First-principles data

Calculations on the (1 0 0) surface of Ge1 Ni2 in Pnma, No. 62 (7.7 Å film) with DFT (PBE) yield a mean distance to the nearest neighbour of 2.375 Å, a distance between the film's outermost nuclei of 6.629 Å and a shortest distance between two atoms of 2.327 Å.
Calculations on the (100) surface of In3PAs2 in Imm2 (8.5 Å film) with DFT (PBEsol) yield a mean distance to the nearest neighbour of 2.560 Å, a distance between the film's outermost nuclei of 7.013 Å and a shortest distance between two atoms of 2.519 Å.
With DFT (PBEsol), we obtain for a slab cut parallel to the (001) plane of Cr (about 10 Å thick, with Fe for the outermost Cr) (remark: doubtful) a mean distance to the nearest neighbour of 2.392 Å, a height between the outermost atoms of 8.201 Å and a distance from a replaced site to the nearest atom of the rest of the film of 2.359 Å.
Calculations on the (0001) surface of Ge1 Si1 W1 in P3$_{2}$12, No. 153 (11.1 Å film) with DFT (PBEsol) yield a mean distance to the nearest neighbour of 2.506 Å, a distance between the film's outermost nuclei of 9.355 Å and a shortest distance between two atoms of 2.419 Å.
Calculations on the (1 1 0) surface of O4 Si1 Zr1 in I4$_{1}$/amd, No. 141 (9.4 Å film) with DFT (PBE) yield a mean distance to the nearest neighbour of 1.730 Å, a distance between the film's outermost nuclei of 8.963 Å and a shortest distance between two atoms of 1.632 Å.
Calculations on the (010) surface of W3Mo2 in Fmmm (4.5 Å film) with DFT (PBE) yield a mean distance to the nearest neighbour of 2.586 Å, a distance between the film's outermost nuclei of 2.161 Å and a shortest distance between two atoms of 2.514 Å.
Calculations on the (1 1 0) surface of Si4 V1 W1 in C2/m, No. 12 (8.9 Å film) with DFT (PBE) yield a mean distance to the nearest neighbour of 2.529 Å, a distance between the film's outermost nuclei of 7.677 Å and a shortest distance between two atoms of 2.480 Å.
With DFT (PBE), we obtain for the (10-10) surface of Ca2PbF6 in P-3m1 (13.9 Å film) a mean distance to the nearest neighbour of 2.327 Å, a distance between the film's outermost nuclei of 13.02 Å and a shortest distance between two atoms of 2.122 Å.